G0W0@r2SCAN + r2SCAN relaxation energies gives Ni at an interstitial site (Ni_i) in zinc blende BN (remark: a lower state may be missing; less sure for a partly filled d or f shell; a charge may not be stable; the host's gap may be too narrow; not converged with the cell's size; not checked against measurements) a (0/-2) level relative to the valence band maximum of 6.11 eV.

rev-vdW-DF2 predicts that Si on Sn's site in free-standing monolayer 1T-SnSe2 (remark: one charge is never the lowest in HSE06 (negative U); such values missed their lab check) has a (+1/0) level relative to the valence band maximum of -0.38 eV, a (+1/0) level's depth below the conduction band minimum of 1.09 eV and a CTL (+1/0) w.r.t. vacuum of -6.55 eV.

r2SCAN with HSE06 band edges predicts that P on N's site in wurtzite AlN (P63mc) (remark: the host's gap may be too narrow) has a (+1/0) level relative to the valence band maximum of 1.15 eV and a (+1/0) level's depth below the conduction band minimum of 4.45 eV.

HISS gives a complex of a C atom occupying an O lattice site and H at an interstitial site (C_O–H_i) in α-quartz O2Si (N↑ − N↓ equivalent to 0 μB at q = +1 and 1 μB at q = 0) (remark: this method missed its lab check) a (+1/0) level relative to the valence band maximum of 2.20 eV and a (+1/0) level's depth below the conduction band minimum of 6.78 eV.

HISS gives a vacancy of O next to a vacancy of O in wurtzite ZnO (P63mc) (net spin 0 μB at charge +2 and 1 μB at charge +1) (remark: one charge is never the lowest (negative U); this method missed its lab check) a (+2/+1) level relative to the valence band maximum of 2.69 eV and a (+2/+1) level's depth below the conduction band minimum of 0.77 eV.

DD-PBE0 on r2SCAN geometries predicts that an extra Ru atom in amorphous Ta2O5 (mean over cells' lowest sites) (remark: not checked against measurements; a learned potential made the glass) has a (+4/+3) level relative to the valence band maximum of 2.26 eV, a (+3/+2) level relative to the valence band maximum of 2.96 eV, a (+2/+1) level relative to the valence band maximum of 3.64 eV and a (+1/0) level relative to the valence band maximum of 3.70 eV.

HSE06 predicts that a Ru atom occupying an Al lattice site (Ru_Al) in rhombohedral AlF3 (remark: less sure for a partly filled d or f shell; the host's gap may be too narrow) has a (+2/+1) level relative to the valence band maximum of 1.46 eV, a (+2/+1) level's depth below the conduction band minimum of 9.08 eV, a (+1/0) level relative to the valence band maximum of 3.75 eV, a (+1/0) level's depth below the conduction band minimum of 6.78 eV, a (0/-1) level relative to the valence band maximum of 6.76 eV and a (0/-1) level's depth below the conduction band minimum of 3.77 eV.

HSE06 on r2SCAN geometries predicts that an interstitial Rh atom in a-SiC:H with 42% H (mean of per-cell minimum-energy sites) (remark: not checked against measurements; the glass is a bond-switching model; charge or spin leaves the guest in some cells) has a (+1/0) level relative to the valence band maximum of 1.37 eV and a (0/-1) level relative to the valence band maximum of 1.69 eV.

dielectric-dependent range-separated hybrid r2SCAN gives N_S + V_S (same atomic plane) in a free-standing 2H-WS2 ML (remark: such values missed their lab check) a (+1/0) level relative to the valence band maximum of 0.23 eV, a (+1/0) level's depth below the conduction band minimum of 2.69 eV, a CTL (+1/0) w.r.t. vacuum of -6.20 eV, a (0/-1) level relative to the valence band maximum of 1.24 eV, a (0/-1) level's depth below the conduction band minimum of 1.69 eV and a CTL (0/-1) w.r.t. vacuum of -5.20 eV.

DD-RSH-CAM gives interstitial C in ferroelectric LiNbO3 (R3c) (remark: a lower state may be missing; this method missed its lab check) a (+3/0) level relative to the valence band maximum of 4.84 eV and a (+3/0) level's depth below the conduction band minimum of 1.45 eV.

r2SCAN with HSE06 band edges + a polaron self-interaction correction gives interstitial Ru in rutile GeO2 (P42/mnm) (remark: a lower state may be missing; less sure for a partly filled d or f shell; the host's gap may be too narrow) a (+2/+1) level relative to the valence band maximum of 3.43 eV and a (+2/+1) level's depth below the conduction band minimum of 0.32 eV.

r²SCAN predicts that interstitial O in amorphous In-Zn-O with an In/Zn atomic ratio of 1/3 (at a site where it rests at charge 0 as a peroxide ion, with O bonded to Zn at 1.98 Å, In at 2.13 Å, and O bonded to Zn at 1.95 Å, Zn at 2.16 Å, Zn at 2.19 Å) (remark: a learned potential made the glass; not checked against measurements, and a related check on crystals missed; one site in one model) has a (0/-2) level relative to the valence band maximum of 0.31 eV.

r²SCAN gives an interstitial Mg in organosilicate glass (SiCOH), CH3/Si = 1/3 (mean of per-cell minimum-energy sites) (remark: not checked against measurements; the glass is a bond-switching model) a (+2/0) level relative to the valence band maximum of 3.28 eV.

DD-r2SCAN predicts that a Si antisite on the C site (Si_C) in 4H-CSi (P63mc, No. 186) (C(k) site, total magnetization 1 μ_B (q = +1) and 0 μ_B (q = 0)) has a (+1/0) level relative to the valence band maximum of 0.42 eV and a (+1/0) level's depth below the conduction band minimum of 3.08 eV.

PBEsol on r2SCAN geometries gives yttrium interstitial in amorphous Si4O5N2 (mean of per-cell minimum-energy sites) (remark: not checked against measurements; a learned potential made the glass; an electronic state is unsure) a (+1/0) level relative to the valence band maximum of 2.41 eV.

r2SCAN+rVV10 with HSE06 band edges + a hydrogenic model with r2SCAN's band mass predicts that a Nb atom occupying a Mo lattice site (Nb_Mo) in rhombohedral MoS2 (remark: less sure for a partly filled d or f shell; this method missed its lab check) has a (0/-1) level relative to the valence band maximum of 0.08 eV and a (0/-1) level's depth below the conduction band minimum of 1.34 eV.

r2SCAN with HSE06 band edges + a polaron self-interaction correction predicts that Sr on Ga's site in beta-Ga2O3 (C2/m) (on the 4i site with 6 O neighbours at a mean 2.00 Å) (remark: the host's gap may be too narrow; this method missed its lab check) has a (0/-1) level relative to the valence band maximum of 1.34 eV and a (0/-1) level's depth below the conduction band minimum of 2.85 eV.

r2SCAN+rVV10 on r2SCAN geometries gives ruthenium interstitial in amorphous AlN (mean of per-cell minimum-energy sites) (remark: not checked against measurements; a learned potential made the glass; charge or spin leaves the guest in some cells; inside a band) a (+4/+3) level relative to the valence band maximum of -0.42 eV and a (+3/+2) level relative to the valence band maximum of -0.06 eV.

HSE06 predicts that a Re atom occupying a Ga lattice site (Re_Ga) in alpha-GaN (N↑ − N↓ equivalent to 2 μB at q = +2 and 1 μB at q = +1) has a (+2/+1) level relative to the valence band maximum of 2.03 eV and a (+2/+1) level's depth below the conduction band minimum of 1.19 eV.

r2SCAN with HSE06 band edges gives Pt at an interstitial site (Pt_i) in A-La2O3 (remark: a lower state may be missing; spin-orbit coupling matters here, and is left out; less sure for a partly filled d or f shell; r2SCAN misplaces the host's 4f levels; the host's gap may be too narrow) a (+2/0) level relative to the valence band maximum of 2.37 eV and a (+2/0) level's depth below the conduction band minimum of 2.91 eV.

HSE06 gives Mo at an interstitial site (Mo_i) in HfO2 (P42/nmc, No. 137) (remark: a lower state may be missing; less sure for a partly filled d or f shell; a charge may not be stable; the host's gap may be too narrow; this method missed its lab check) a (+2/+1) level relative to the valence band maximum of 4.60 eV, a (+2/+1) level's depth below the conduction band minimum of 1.71 eV, a (+1/0) level relative to the valence band maximum of 4.72 eV and a (+1/0) level's depth below the conduction band minimum of 1.59 eV.

r²SCAN gives P on N's site in beta-Si3N4 (P63/m) (on the N site with 3 Si neighbours at a mean 1.74 Å, net spin 0 μB at charge 0 and 1 μB at charge -1) (remark: one charge is never the lowest (negative U); this method missed its lab check) a (0/-1) level relative to the valence band maximum of 4.60 eV and a (0/-1) level's depth below the conduction band minimum of 0.39 eV.

r2SCAN with HSE06 band edges predicts that Mo at an interstitial site (Mo_i) in cubic O3Y2 (Ia-3, No. 206) (remark: a lower state may be missing; less sure for a partly filled d or f shell; the host's gap may be too narrow) has a (+1/0) level relative to the valence band maximum of 4.17 eV and a (+1/0) level's depth below the conduction band minimum of 1.49 eV.

r2SCAN+rVV10 predicts that a single sulfur atom adsorbed on a suspended TiS3 monolayer (remark: such values missed their lab check) has a (+1/0) level relative to the valence band maximum of 0.07 eV, a (+1/0) level's depth below the conduction band minimum of 0.45 eV and a CTL (+1/0) w.r.t. vacuum of -5.52 eV.

HSE06 gives Ti at an interstitial site (Ti_i) in α-Al2O3 (R-3c, No. 167) (remark: a lower state may be missing; less sure for a partly filled d or f shell; the host's gap may be too narrow; this method missed its lab check) a (+2/+1) level relative to the valence band maximum of 5.65 eV, a (+2/+1) level's depth below the conduction band minimum of 2.46 eV, a (+1/0) level relative to the valence band maximum of 7.01 eV and a (+1/0) level's depth below the conduction band minimum of 1.10 eV.

rev-vdW-DF2 predicts that Mo-site Zr in free-standing 2H-MoTe2 single layer (remark: such values missed their lab check) has a (-1/-2) level relative to the valence band maximum of 1.04 eV, a (-1/-2) level's depth below the conduction band minimum of 0.07 eV and a CTL (-1/-2) w.r.t. vacuum of -4.04 eV.

rev-vdW-DF2 predicts that isolated hafnium adatom on an unsupported 2H-MoSe2 monolayer (remark: the same atoms are lower as another defect; such values missed their lab check) has a (+1/0) level relative to the valence band maximum of 0.62 eV, a (+1/0) level's depth below the conduction band minimum of 0.87 eV, a CTL (+1/0) w.r.t. vacuum of -4.91 eV, a (0/-1) level relative to the valence band maximum of 1.49 eV, a (0/-1) level's depth below the conduction band minimum of 0.00 eV and a CTL (0/-1) w.r.t. vacuum of -4.04 eV.

r²SCAN predicts that N_O in amorphous In-Ga-Zn-O (In:Ga:Zn = 1:2:1) (on a threefold-coordinated O site with Ga (1.82, 1.90 Å) and In (2.20 Å) neighbors in the pristine host) (remark: a learned potential made the glass; not checked against measurements, and a related check on crystals missed; one site in one model) has a (+1/-1) level relative to the valence band maximum of 0.80 eV.

rev-vdW-DF2 gives Pd_Se substitutional impurity in unsupported 2D penta-PdSe2 (remark: such values missed their lab check) a (0/-1) level relative to the valence band maximum of 1.47 eV, a (0/-1) level's depth below the conduction band minimum of -0.07 eV and a CTL (0/-1) w.r.t. vacuum of -4.13 eV.

r²SCAN predicts that amorphous indium gallium zinc oxide (In:Ga:Zn = 2:1:3 in atomic ratio) with interstitial oxygen (at a site where it rests at charge 0 as a peroxide ion, with O bonded to Zn at 2.14 Å, In at 2.27 Å, In at 2.34 Å, and O bonded to Zn at 2.06 Å, Zn at 2.07 Å, Ga at 2.23 Å) (remark: a learned potential made the glass; not checked against measurements, and a related check on crystals missed; one site in one model; includes a lasting rearrangement of the glass) has a (0/-2) level relative to the valence band maximum of 1.13 eV.

HSE06 predicts that Mo at an interstitial site (Mo_i) in anatase (O2Ti) (remark: a lower state may be missing; less sure for a partly filled d or f shell; the host's gap is unsure; this method missed its lab check) has a (+5/+4) level relative to the valence band maximum of 2.63 eV, a (+5/+4) level's depth below the conduction band minimum of 1.05 eV, a (+4/+3) level relative to the valence band maximum of 3.00 eV, a (+4/+3) level's depth below the conduction band minimum of 0.69 eV, a (+3/+2) level relative to the valence band maximum of 3.34 eV and a (+3/+2) level's depth below the conduction band minimum of 0.34 eV.

G0W0@r2SCAN + r2SCAN relaxation energies predicts that As at an interstitial site (As_i) in MgO (Fm-3m, No. 225) (remark: a lower state may be missing; the host's gap may be too narrow; not converged with the cell's size; not checked against measurements) has a (+1/-1) level relative to the valence band maximum of 4.68 eV.